According to r²SCAN+rVV10, tetragonal As₂Ba₂Sb in P4/mbm, No. 127 has a nearest-neighbour As–As distance of 2.50 Å, a nearest-neighbour bond length d(Sb–As) of 3.24 Å and a nearest-neighbour bond length d(Ba–As) of 3.34 Å.
According to r²SCAN, Ba8AgSn2 in C2/m has a magnetic moment of 0.00 μ_B/atom.
According to r²SCAN, orthorhombic Co₃Rh₅ in Cmmm, No. 65 has a saturation magnetisation μ_0M_s of 1.09 T and a spin polarization at the Fermi level of -30 %.
According to r²SCAN, NiSnTe in Pca21 has a principal EFG component V_zz at the Ni site of -2.20 ×10²¹ V/m², a η of the EFG at Ni of 0.18, a magnitude of C_Q(Ni) of 8.60 MHz, a Ni NQR frequency ν_NQR (highest line) of 4.32 MHz, a principal EFG component V_zz at the Sn site of 16.5 ×10²¹ V/m² and a η of the EFG at Sn of 0.38.
At the r²SCAN level, MgNb2Ru3 in P4/mmm shows a mean atomic volume of 15.7 Å^3/atom.
At the r²SCAN level, tetragonal Cu₃Ga₄IrY₂ in P4̄m2, No. 115 shows a mean atomic volume of 16.9 Å^3/atom.
According to r²SCAN, LaFeGeN in P4/nmm has a nearest-neighbour bond length d(Ge–N) of 1.92 Å, a nearest-neighbour bond length d(Fe–Ge) of 2.41 Å and a nearest-neighbour bond length d(La–N) of 2.44 Å.
According to r²SCAN, tetragonal AuBiOTe in P4/nmm, No. 129 has a band gap pressure coefficient of 56.1 meV/GPa, a calculated ∂E_g/∂(ln V) of -4.34 eV, a calculated V(∂E_g^dir/∂V) of -4.92 eV and a modulus of hydrostatic compression of 77.5 GPa.
According to r²SCAN, tetragonal Bi₂Ge₂MnPt₇ in I4/mmm, No. 139 has a formation energy from the elements of -0.39 eV per atom.
At the r²SCAN+rVV10 level, monoclinic CdGa₂Se₂Te₂ in C2, No. 5 shows a formation energy from the elements of -0.58 eV per atom.
According to r²SCAN, CuAl2Se4 in I-42m has a magnitude of C_Q(Al) of 0.821 MHz, an Al NQR frequency ν_NQR (highest line) of 0.246 MHz, a principal EFG component V_zz at the Se site of -7.79 ×10²¹ V/m² and a η of the EFG at Se of 0.42.
According to r²SCAN+rVV10, monoclinic C₁₈H₁₇N₃O in P2₁, No. 4 has a mean atomic volume of 9.1 Å^3/atom.
According to r²SCAN, AcPdGa in P-6m2 has a Ga 4s orbital occupancy per atom of 1.2, a barycentre of the filled part of the Ga 4s band referenced to the Fermi energy of -6.34 eV, a Ga 4p orbital occupancy per atom of 2.1 and a barycentre of the filled part of the Ga 4p band referenced to the Fermi energy of -2.14 eV.
According to r²SCAN, monoclinic AuGa₂Pd in C2/m, No. 12 has a formation energy from the elements of -0.37 eV per atom.
At the r²SCAN level, hexagonal AlNi₂Y in P6₃/mmc, No. 194 shows a mean Bader effective charge Q_B of Y of 1.67 e, a mean Bader effective charge Q_B of Ni of -1.57 e and a mean Bader effective charge Q_B of Al of 1.47 e.
According to r²SCAN+rVV10, triclinic C₁₈H₁₅FN₂O₂ in P1̄, No. 2 has a distance to the convex hull of 245 meV per atom, an E_coh per atom of 5.15 eV per atom and a ρ of 1.44 g/cm^3.
At the r²SCAN level, 121Sb Mössbauer spectroscopy of PbSb2O6-type calcium metaantimonate shows an antimony isomer shift referenced to InSb of 8.04 mm/s, a Sb quadrupole coupling constant of -2.15 mm/s, a principal EFG component V_zz at the Sb site of 4.90 ×10²¹ V/m² and a η of the EFG at Sb of 0.00.
At the r²SCAN+rVV10 level, triclinic Be₂(BO₃)(OH)·H₂O in P1, No. 1 shows a mean Bader atomic volume of beryllium of 1.3 Å^3, a mean Bader atomic volume of hydrogen of 1.7 Å^3, a mean Bader atomic volume of boron of 1.7 Å^3 and a mean Bader atomic volume of oxygen of 15.6 Å^3.
At the r²SCAN level, cubic Ba₃Ga₄Pd₄ in I4̄3m, No. 217 shows an Im ε_inter at ħω = 0.5 eV of 75, an Im ε_inter at ħω = 0.75 eV of 53, an Im ε_inter at ħω = 1 eV of 39, an Im ε_inter at ħω = 1.25 eV of 22, an Im ε_inter at ħω = 1.5 eV of 16 and an Im ε_inter at ħω = 2 eV of 9.2.
According to r²SCAN, Nb2Mn3Pt in P63/mmc has a bandgap calculated with spin–orbit coupling (SOC) of 0.00 eV.
According to r²SCAN, cubic Ru₂ScTa in Fm3̄m, No. 225 has a λ_dip (reflectance) of 570 nm and a reflectance at the dip of 49 %.
At the r²SCAN level, tetragonal Ag₂AlAu in I4/mmm, No. 139 shows a plasma energy of 7.21 eV, an rms band velocity at the Fermi level of 11.4 ×10⁵ m/s, a product of resistivity and mean free path of 11.4 ×10⁻¹⁶ Ω m², a ħω_p,min of 5.97 eV, a maximum plasma frequency of 7.76 eV and a ρλ product along the best axis of 10.2 ×10⁻¹⁶ Ω m².
At the r²SCAN+U level, tetragonal potassium manganate(V) (K₃MnO₄) in I4̄2m, No. 121 shows a magnetic moment of 0.00 μ_B/atom.
At the r²SCAN level, rhombohedral IrSrZn₂ in R3m, No. 160 shows a nearest-neighbour bond length d(Ir–Zn) of 2.51 Å, a nearest-neighbour Zn–Zn distance of 2.60 Å and a nearest-neighbour bond length d(Sr–Zn) of 3.02 Å.
According to r²SCAN, 193Ir Mössbauer spectroscopy of tetragonal Ga₅IrSc₂ in I4/mmm, No. 139 has an Ir IS vs. Ir metal of 0.20 mm/s.
According to r²SCAN, monoclinic F₆Ge₂Sr in C2/c, No. 15 has a m_e*[010] of 0.80 m_e, a m_e* at 17° from a of 1.2 m_e and an electron m* at 17° relative to the a–b plane normal of 2.1 m_e.
According to r²SCAN, Sc2Ti2C3 in C2/m has an Im ε_inter at ħω = 3 eV of 10 and an Im ε_inter at ħω = 5 eV of 8.9.
According to r²SCAN+rVV10, rhombohedral BiSY₂ in R3̄m, No. 166 has a ratio of absorption cross-section to particle volume for a small sphere suspended in water at wavelengths of 400 to 700 nm of 14 μm²/μm³ and a ratio of absorption cross-section to particle volume for a small sphere suspended in water at wavelengths of 700 to 1350 nm of 9.8 μm²/μm³.
At the r²SCAN level, ScIn2Al in P4/mmm shows a reflectivity at 450 nm of 63 %, a reflectivity at 550 nm of 71 %, a reflectivity at 633 nm of 69 % and a reflectivity at 650 nm of 68 %.
According to r²SCAN+U, rhombohedral AlFeO₃ in R3̄, No. 148 has a B/G of 1.98, a longitudinal elastic wave velocity (v_l) of 9.18 km s⁻¹, a transverse acoustic velocity of 5.05 km s⁻¹, a Debye sound velocity v_D of 5.62 km s⁻¹, a θ_D of 794 K and a κ_min of 2.4 W/m-K.
At the HSE06 level, hexagonal Be₃F₉KZn in P6̄c2, No. 188 shows a calculated VBM–CBM gap of 8.79 eV.
According to r²SCAN+U, monoclinic Ba₂CrO₄ in P2₁/c, No. 14 has a mean Bader effective charge Q_B of Ba of 1.59 e, a mean Bader effective charge Q_B of Cr of 1.90 e and a mean Bader effective charge Q_B of O of -1.27 e.